Simulation summary

formula, space group, case, theory, remark, result
VIrGa, P-62m, -, r²SCAN+rVV10, -, electronic DOS in a window of about ±0.2 eV centered on the Fermi energy 0.474 states/eV per atom
MnZnFe4O8, F-43m, "neutral Mn antisite on the Fe site (MnFe), 28-atom cell", DFT (r2SCAN), -, electronic DOS in a window of about ±0.4 eV centered on the Fermi energy 0.256 states/eV per atom; spin polarisation in the vicinity of the Fermi level -72.74 %; total magnetic moment per cell 47 μ_B; largest single-site spin moment (m_max) 4.233 μ_B
Zr6IrSn2, P-62m, "substitutional Sb impurity at the Sn site (SbSn), 1 in 6", DFT-PBEsol, -, ΔE_sub -0.58 eV
IrPt, I41/amd, "(001)-oriented surface, 3.9 Å film", hybrid DFT (HSE06), doubtful, electronic DOS in a window of about ±0.2 eV centered on the Fermi energy 0.837 states/eV per atom
TiCr2, Fd-3m, "Cu substituting for Cr, 1 in 16", hybrid DFT (HSE06), -, electronic DOS in a window of about ±0.4 eV centered on the Fermi energy 0.534 states/eV per atom
Ti2TaMo3, P3m1, -, DFT (r2SCAN), -, formation enthalpy -0.09 eV/atom
ScRh6Ga5, Cmmm, "(010) surface, 6.4 Å film", HISS, -, theoretical band gap Eg 0.00 eV
Ca5Ag4Zn, P4/mmm, "(101)-oriented surface, 14.3 Å film", DFT-PBEsol, -, electronic DOS in a window of about ±0.2 eV centered on the Fermi energy 0.692 states/eV per atom